{"compound": "a Ge dangling bond (backed by three Ge) near the interface of GeO2 on Ge(001)", "system": "1.5 Å into the Ge from interface 2, total charge 0, reaction: Ge-H + H′2 → Ge-H′ + HH′", "method": "RPBE", "remark": "one path at one site in one model; not checked against measurements", "forward reaction barrier [eV]": 1.66, "reverse barrier [eV]": 1.64, "energy change of the reaction (products minus reactants) [eV]": 0.02}